Calculated properties

| Compound | Case | Theory | Remark | Result |
|---|---|---|---|---|
| aqueous ligand substitution [InF5(H2O)]²⁻ + F⁻ → [InF6]³⁻ + H2O | - | PBE0-D3(BJ)/SMD//B3LYP-D4 with 12 explicit outer waters | the same calculation in ωB97M-V/SMD missed its lab check; the method's mean absolute error on like measurements is 2.2 log units | log10 of the binding constant at 25 °C -2.6 |
| substitution of C2H4N4 for H2O in aqueous [Co(H2O)6]²⁺ to form [Co(C2H4N4)(H2O)5]²⁺ | ligand, in any protonation state: 3-amino-1,2,4-triazole | PBE0-D3(BJ)/SMD//B3LYP-D4 with no outer waters | the same calculation in ωB97M-V/SMD missed its lab check; the method's mean absolute error on like measurements is 8.8 log units | log10 of the binding constant at 25 °C 3.4 |
| ligand exchange [Sr(H2O)9]²⁺ + H3SiO4⁻ ⇄ [Sr(H3SiO4)(H2O)6]⁺ + 3 H2O in aqueous medium | ligand, in any protonation state: silicate | ωB97M-V/SMD//B3LYP-D4 with no outer waters | this method missed its lab check; the method's mean absolute error on like measurements is 8.1 log units | log10 of the binding constant at 25 °C 4.9; standard Gibbs energy of reaction at 25 °C -28.1 kJ/mol |
| complexation reaction [Ru(H2O)6]³⁺ + C5H7NO4²⁻ = [Ru(C5H8NO4)(OH)(H2O)3]⁺ + 2 H2O in water | ligand, in any protonation state: L-glutamate | r²SCAN-D4/SMD//B3LYP-D4 with no outer waters | the same calculation in ωB97M-V/SMD missed its lab check; the method's mean absolute error on like measurements is 8.8 log units | log10 of the binding constant at 25 °C 42.3 |
| complex formation step NH3 + [V(H2O)6]³⁺ ⇌ [V(NH3)(H2O)5]³⁺ + H2O in aqueous medium | - | r²SCAN-D4/SMD//B3LYP-D4 with 12 explicit outer waters | the same calculation in ωB97M-V/SMD missed its lab check; the method's mean absolute error on like measurements is 1.9 log units | log10 of the binding constant at 25 °C 2.3 |
| reaction [Al(H2O)6]³⁺ + C3H5O3⁻ ⇌ [Al(C3H5O3)(H2O)4]²⁺ + 2 H2O in aqueous solution | ligand, in any protonation state: L-lactate | LC-ωPBE-D3(BJ)/SMD//B3LYP-D4 with no outer waters | the same calculation in ωB97M-V/SMD missed its lab check; the method's mean absolute error on like measurements is 8.8 log units | log10 of the binding constant at 25 °C 13.1 |
| complexation reaction [Bi(H2O)8]³⁺ + C4H4O6²⁻ = [Bi(C4H4O6)(H2O)5]⁺ + 3 H2O in water | ligand, in any protonation state: L-tartrate | r²SCAN-D4/SMD//B3LYP-D4 with 12 explicit outer waters | the same calculation in ωB97M-V/SMD missed its lab check; the method's mean absolute error on like measurements is 1.9 log units | log10 of the binding constant at 25 °C 8.9 |
| reaction of [Co(H2O)6]²⁺ with C2H2O2S²⁻ in water to give [Co(C2H2O2S)(H2O)4] and 2 H2O | ligand, in any protonation state: thioglycolate | LC-ωPBE-D3(BJ)/SMD//B3LYP-D4 with no outer waters | the same calculation in ωB97M-V/SMD missed its lab check; the method's mean absolute error on like measurements is 8.8 log units | log10 of the binding constant at 25 °C 23.9 |
| the aqueous equilibrium [Al(SO4)(H2O)5]⁺ + SO4²⁻ ⇌ [Al(SO4)2(H2O)4]⁻ + H2O | ligand, in any protonation state: sulfate | ωB97M-V/SMD//B3LYP-D4 with 12 explicit outer waters plus a DLPNO-CCSD(T) correction found without them | the same calculation in ωB97M-V/SMD missed its lab check; the method's mean absolute error on like measurements is 2.3 log units | log10 of the binding constant at 25 °C 2.6 |
| aqueous-phase conversion of [Co(H2O)6]³⁺ to [Co(SO4)(H2O)5]⁺ by uptake of SO4²⁻ and loss of H2O | ligand, in any protonation state: sulfate | LC-ωPBE-D3(BJ)/SMD//B3LYP-D4 with no outer waters | the same calculation in ωB97M-V/SMD missed its lab check; the method's mean absolute error on like measurements is 8.8 log units | log10 of the binding constant at 25 °C 20.2 |
| ligand exchange [Ru(H2O)6]²⁺ + C5H7O2⁻ ⇄ [Ru(C5H7O2)(H2O)4]⁺ + 2 H2O in aqueous medium | ligand, in any protonation state: acetylacetonate | PBE0-D3(BJ)/SMD//B3LYP-D4 with no outer waters | the same calculation in ωB97M-V/SMD missed its lab check; the method's mean absolute error on like measurements is 8.8 log units; a structure keeps a stray imaginary mode | log10 of the binding constant at 25 °C 20.7 |
| reaction [TiF5(H2O)]⁻ + F⁻ ⇌ [TiF6]²⁻ + H2O in aqueous solution | - | LC-ωPBE-D3(BJ)/SMD//B3LYP-D4 with no outer waters | the same calculation in ωB97M-V/SMD missed its lab check; the method's mean absolute error on like measurements is 8.8 log units | log10 of the binding constant at 25 °C 14.3 |
| displacement of one H2O from [Ni(H2O)6]²⁺(aq) by C4H4O5²⁻(aq) to form [Ni(C4H4O5)(H2O)5](aq) | ligand, in any protonation state: L-malate | ωB97M-V/SMD//B3LYP-D4 with 12 explicit outer waters | this method missed its lab check; the method's mean absolute error on like measurements is 1.8 log units | log10 of the binding constant at 25 °C 8.3; standard Gibbs energy of reaction at 25 °C -47.1 kJ/mol |
| complexation reaction [Ga(H2O)6]³⁺ + C4H5NO4²⁻ = [Ga(C4H5NO4)(H2O)3]⁺ + 3 H2O in water | ligand, in any protonation state: L-aspartate | PBE0-D3(BJ)/SMD//B3LYP-D4 with 12 explicit outer waters | the same calculation in ωB97M-V/SMD missed its lab check; the method's mean absolute error on like measurements is 2.2 log units | log10 of the binding constant at 25 °C 17.1 |
| reaction [Sc(H2O)7]³⁺ + NO3⁻ ⇌ [Sc(NO3)(H2O)5]²⁺ + 2 H2O in aqueous solution | ligand, in any protonation state: nitrate | ωB97M-V/C-PCM//B3LYP-D4 with no outer waters | the same calculation in ωB97M-V/SMD missed its lab check | log10 of the binding constant at 25 °C 12.4 |
| aqueous complexation reaction [Ce(H2O)8]³⁺ + C2H4NO2⁻ = [Ce(C2H4NO2)(H2O)7]²⁺ + H2O | ligand, in any protonation state: glycinate | LC-ωPBE-D3(BJ)/SMD//B3LYP-D4 with no outer waters | the same calculation in ωB97M-V/SMD missed its lab check; the method's mean absolute error on like measurements is 8.8 log units | log10 of the binding constant at 25 °C 7.2 |